Relaxed structures from a DFT study of Co(MeCp)2 adsorbed on bare Cu(111)

They can include metastable forms and reference structures, such as a clean host or a free molecule. Learned potentials proposed many of the starting structures, and made any amorphous part.

A slab (C12CoCu64H14, net moment 0.4 μB), relaxed in r2SCAN+rVV10 with the first 32 atoms held:
91
Lattice="10.07 0 0 -5.035 8.7209 0 0 0 27" pbc="T T F"
Cu 0 1.454 5
Cu 2.518 1.454 5
Cu 5.035 1.454 5
Cu 7.553 1.454 5
Cu -1.259 3.634 5
Cu 1.259 3.634 5
Cu 3.776 3.634 5
Cu 6.294 3.634 5
Cu -2.518 5.814 5
Cu 0 5.814 5
Cu 2.518 5.814 5
Cu 5.035 5.814 5
Cu -3.776 7.994 5
Cu -1.259 7.994 5
Cu 1.259 7.994 5
Cu 3.776 7.994 5
Cu 1.259 0.727 7.056
Cu 3.776 0.727 7.056
Cu 6.294 0.727 7.056
Cu 8.811 0.727 7.056
Cu 0 2.907 7.056
Cu 2.518 2.907 7.056
Cu 5.035 2.907 7.056
Cu 7.553 2.907 7.056
Cu -1.259 5.087 7.056
Cu 1.259 5.087 7.056
Cu 3.776 5.087 7.056
Cu 6.294 5.087 7.056
Cu -2.518 7.267 7.056
Cu 0 7.267 7.056
Cu 2.518 7.267 7.056
Cu 5.035 7.267 7.056
Cu 2.477 0.023 9.098
Cu 4.997 0.021 9.1
Cu 7.521 0.023 9.094
Cu 10.033 0.023 9.098
Cu 1.221 2.2 9.097
Cu 3.736 2.204 9.098
Cu 6.258 2.204 9.098
Cu 8.777 2.201 9.096
Cu -0.037 4.383 9.101
Cu 2.482 4.38 9.096
Cu 4.998 4.383 9.103
Cu 7.515 4.38 9.097
Cu -1.292 6.563 9.108
Cu 1.22 6.558 9.101
Cu 3.742 6.563 9.097
Cu 6.254 6.564 9.097
Cu -0.045 1.48 11.142
Cu 2.468 1.485 11.139
Cu 4.987 1.488 11.122
Cu 7.511 1.482 11.131
Cu -1.308 3.653 11.127
Cu 1.218 3.653 11.127
Cu 3.731 3.661 11.143
Cu 6.247 3.662 11.14
Cu -2.574 5.837 11.119
Cu -0.041 5.833 11.149
Cu 2.484 5.836 11.123
Cu 4.989 5.842 11.145
Cu -3.828 8.023 11.134
Cu -1.315 8.035 11.131
Cu 1.225 8.025 11.111
Cu 3.735 8.021 11.137
H 6.142 1.402 13.57
H 0.281 4.946 13.717
C 0.07 6 13.826
H -2.168 6.067 13.849
C -1.226 6.591 13.931
H 2.101 6.9 14.1
C 1.028 7.031 14.07
C -1.059 7.989 14.172
C 0.337 8.271 14.273
H -1.856 8.708 14.293
C 5.992 0.876 14.524
H 6.972 0.774 14.994
H 5.353 1.503 15.149
Co -0.206 6.885 15.683
H 2.743 5.367 16.555
H 0.181 4.351 16.83
H 2.99 7.081 16.903
H -2.236 5.524 17.038
C -0.005 5.386 17.077
C -1.282 6.008 17.18
C 2.474 6.179 17.232
C 0.998 6.386 17.265
C -1.079 7.391 17.475
C 0.322 7.622 17.525
H -1.852 8.134 17.588
H 0.805 8.575 17.681
H 2.848 5.925 18.228

A slab (C12CoCu64H14, net moment 0.4 μB), relaxed in r2SCAN+rVV10 with the first 32 atoms held:
91
Lattice="10.07 0 0 -5.035 8.7209 0 0 0 27" pbc="T T F"
Cu 0 1.454 5
Cu 2.518 1.454 5
Cu 5.035 1.454 5
Cu 7.553 1.454 5
Cu -1.259 3.634 5
Cu 1.259 3.634 5
Cu 3.776 3.634 5
Cu 6.294 3.634 5
Cu -2.518 5.814 5
Cu 0 5.814 5
Cu 2.518 5.814 5
Cu 5.035 5.814 5
Cu -3.776 7.994 5
Cu -1.259 7.994 5
Cu 1.259 7.994 5
Cu 3.776 7.994 5
Cu 1.259 0.727 7.056
Cu 3.776 0.727 7.056
Cu 6.294 0.727 7.056
Cu 8.811 0.727 7.056
Cu 0 2.907 7.056
Cu 2.518 2.907 7.056
Cu 5.035 2.907 7.056
Cu 7.553 2.907 7.056
Cu -1.259 5.087 7.056
Cu 1.259 5.087 7.056
Cu 3.776 5.087 7.056
Cu 6.294 5.087 7.056
Cu -2.518 7.267 7.056
Cu 0 7.267 7.056
Cu 2.518 7.267 7.056
Cu 5.035 7.267 7.056
Cu 2.48 0.021 9.102
Cu 4.997 0.017 9.096
Cu 7.515 0.018 9.098
Cu 10.034 0.018 9.095
Cu 1.223 2.202 9.095
Cu 3.737 2.202 9.094
Cu 6.26 2.202 9.105
Cu 8.771 2.201 9.104
Cu -0.034 4.384 9.096
Cu 2.479 4.384 9.095
Cu 4.997 4.382 9.099
Cu 7.514 4.383 9.1
Cu -1.295 6.562 9.101
Cu 1.222 6.559 9.098
Cu 3.737 6.56 9.098
Cu 6.256 6.562 9.099
Cu -0.04 1.475 11.117
Cu 2.47 1.48 11.137
Cu 4.978 1.473 11.114
Cu 7.51 1.463 11.14
Cu -1.299 3.669 11.12
Cu 1.214 3.661 11.132
Cu 3.722 3.662 11.127
Cu 6.243 3.669 11.132
Cu -2.564 5.849 11.133
Cu -0.045 5.84 11.14
Cu 2.471 5.839 11.141
Cu 4.985 5.845 11.134
Cu -3.823 8.02 11.141
Cu -1.307 8.02 11.142
Cu 1.209 8.01 11.127
Cu 3.733 8.014 11.135
H 0.365 2.178 13.548
H 5.258 1.625 13.726
C 6.219 2.102 13.867
H 5.696 4.284 13.889
C 7.466 1.44 14.044
C 6.451 3.514 13.958
H 7.619 0.371 14.062
C 7.838 3.713 14.2
C 8.469 2.432 14.3
H -1.742 4.667 14.328
C -0.155 2.18 14.518
H 0.021 1.208 14.981
H 0.302 2.962 15.126
Co 6.985 2.587 15.705
H 4.601 1.619 16.783
H 5.159 4.245 17.016
C 5.556 2.04 17.058
C 5.852 3.435 17.181
H 6.866 0.243 17.266
C 6.749 1.315 17.315
H -0.55 0.982 17.453
C 7.228 3.562 17.511
C 7.799 2.252 17.569
H -0.176 2.703 17.593
H -2.301 4.487 17.64
C -0.861 1.919 17.916
H -0.754 1.807 18.998
